DFT results

According to r²SCAN, Zr2Rh3Pt3 (Pmmm, #47) has an atomic volume of 15.7 Å³ per atom.
At the r²SCAN level, ScCu2Ga2 (Immm, #71) shows an atomic volume of 15.3 Å³ per atom.
At the r²SCAN level, Y4Ti2Nb2O15 (Imm2, #44) shows an atomic volume of 11.6 Å³ per atom.
At the r²SCAN level, Cu5Sn (F-43m, #216) shows an atomic volume of 13.4 Å³ per atom.
At the r²SCAN level, Sc2Ni3Ge5 (Cmc21, #36) shows an atomic volume of 15.1 Å³ per atom.
At the r²SCAN level, Ba2PtInO6 (R-3m, #166) shows an atomic volume of 14.8 Å³ per atom.
At the r²SCAN level, Zr3Ni2Pd2Sb4 (Pm, #6) shows an atomic volume of 20.0 Å³ per atom.
At the r²SCAN+U level, ZnCoF6 (R-3, #148) shows an atomic volume of 11.2 Å³ per atom.